First-principles data

r2SCAN gives SnZnCuHf (Pmmm) a C$_{44}$ of 67.7 GPa, a C$_{55}$ of 83.4 GPa and a C$_{66}$ of 70.2 GPa.

r2SCAN+rVV10 predicts that C$_8$H$_{16}$N$_6$S$_2$ (C2/c) has a C$_{11}$ of 22.9 GPa, a C$_{12}$ of 8.6 GPa, a C$_{13}$ of 5.3 GPa, a C$_{22}$ of 18.3 GPa, a C$_{23}$ of 5.7 GPa and a C$_{33}$ of 16.7 GPa.

r2SCAN predicts that ordered MgIn$_{0.8}$Al$_{0.2}$ (P4/mmm) has a C$_{11}$ of 41.0 GPa, a C$_{12}$ of 47.6 GPa, a C$_{13}$ of 51.6 GPa, a C$_{33}$ of 37.9 GPa, a C$_{44}$ of 20.2 GPa and a C$_{66}$ of 22.7 GPa.

r2SCAN gives ReDyB$_4$ (Pbam) a C$_{11}$ of 522 GPa, a C$_{12}$ of 105 GPa, a C$_{13}$ of 109 GPa, a C$_{22}$ of 523 GPa, a C$_{23}$ of 114 GPa and a C$_{33}$ of 481 GPa.

r2SCAN+U predicts that Fe$_4$As$_5$O$_{13}$ (P$\bar{1}$) has a C$_{11}$ of 70.7 GPa, a C$_{12}$ of 35.5 GPa, a C$_{13}$ of 25.7 GPa, a C$_{22}$ of 102 GPa, a C$_{23}$ of 29.2 GPa and a C$_{33}$ of 119 GPa.

r2SCAN+rVV10 predicts that La$_4$GeSb$_2$Te (P2/m) has a C$_{44}$ of 48.2 GPa, a C$_{55}$ of 48.3 GPa, a C$_{66}$ of 35.1 GPa, a C$_{15}$ of -20.5 GPa, a C$_{25}$ of 20.0 GPa and a C$_{35}$ of -1.4 GPa.

r2SCAN predicts that Zn$_3$Ba$_2$Si (Fmmm) has a C$_{11}$ of 66.3 GPa, a C$_{12}$ of 29.6 GPa, a C$_{13}$ of 21.9 GPa, a C$_{22}$ of 54.1 GPa, a C$_{23}$ of 21.9 GPa and a C$_{33}$ of 75.5 GPa.

r2SCAN predicts that ordered FeGa$_{0.5}$Al$_{0.5}$ (P4/mmm) has a C$_{11}$ of 346 GPa, a C$_{12}$ of 13.2 GPa, a C$_{13}$ of 82.6 GPa, a C$_{33}$ of 233 GPa, a C$_{44}$ of 85.7 GPa and a C$_{66}$ of 35.6 GPa.

r2SCAN+rVV10 predicts that Ag2CdSnS4 (Pc) has a C$_{11}$ of 92.2 GPa, a C$_{12}$ of 48.8 GPa, a C$_{13}$ of 46.4 GPa, a C$_{22}$ of 75.6 GPa, a C$_{23}$ of 51.1 GPa and a C$_{33}$ of 73.8 GPa.

r2SCAN predicts that ABW-type AlRbSiO$_4$ has a C$_{44}$ of 46.0 GPa, a C$_{55}$ of 21.7 GPa and a C$_{66}$ of 38.7 GPa.

r2SCAN gives Ga$_2$Ca$_3$Si$_4$ (C2/m) a C$_{44}$ of 45.9 GPa, a C$_{55}$ of 38.2 GPa, a C$_{66}$ of 38.2 GPa, a C$_{15}$ of -28.7 GPa, a C$_{25}$ of -13.6 GPa and a C$_{35}$ of -15.6 GPa.

In the lab, AlAs (F-43m) shows a C11 of 119 GPa (zincblende, 298 K), a C12 of 57.2 GPa (zinc blende, 300 K) and a C44 of 57.2 GPa (zinc blende, 300 K). r2SCAN predicts that zinc-blende AlAs has a C$_{11}$ of 117 GPa, a C$_{12}$ of 55.4 GPa and a C$_{44}$ of 58.3 GPa.